[r2SCAN+rVV10] C30H44N2O4 (space group P-1): enthalpy of formation = -0.16 eV per atom
[DFT (r2SCAN)] Ca20Ge9Si3O44 (space group P1): enthalpy of formation = -2.87 eV per atom
[r2SCAN+rVV10] cubic Ca6Bi2NS (space group Fm-3m): enthalpy of formation = -1.32 eV per atom
[DFT (r2SCAN)] orthorhombic La4Ni3Ge8 (space group Pmm2): enthalpy of formation = -0.78 eV per atom
[r2SCAN+U] orthorhombic UNp2O6 (space group Immm): enthalpy of formation = -3.67 eV per atom
[r2SCAN+U] cubic Co3O4 (space group Fd-3m): enthalpy of formation = -1.31 eV per atom [experiment: formation enthalpy -891 kJ/mol]
[r2SCAN+rVV10] monoclinic KGaI2 (space group Cm): enthalpy of formation = -0.96 eV per atom
[DFT (r2SCAN)] tetragonal KNa2Zn2F7 (space group I4/mmm): enthalpy of formation = -2.79 eV per atom
[DFT (r2SCAN)] monoclinic Sc3ZrTi2N6 (space group C2/m): enthalpy of formation = -2.06 eV per atom
[DFT (r2SCAN)] orthorhombic Nb5Cu (space group Cmmm): enthalpy of formation = 0.07 eV per atom
[r2SCAN+U] monoclinic V2O3F3 (space group C2): enthalpy of formation = -2.62 eV per atom
[DFT (r2SCAN)] trigonal Tl3Mg2SnF9 (space group P-3m1): enthalpy of formation = -2.74 eV per atom